Simulation summary

DFT (r2SCAN) predicts that interstitial Fe in zinc-blende BP in F-43m has a d_NN(Fe–B) at q = +1 of 2.03 Å.